{"formula": "HfZrS2Se2", "sg": "P-3m1", "xc": "DFT-r2SCAN", "theoretical widest DOS gap near the Fermi level EF [eV]": 0.360, "theoretical E_gap (HOMO-LUMO) [eV]": 0.360}
{"formula": "indium gallium aluminum phosphide In3Ga2AlP6", "sg": "P3m1", "xc": "PBE0@PBE", "theoretical widest DOS gap near the Fermi level EF [eV]": 2.135, "theoretical E_gap (HOMO-LUMO) [eV]": 2.135}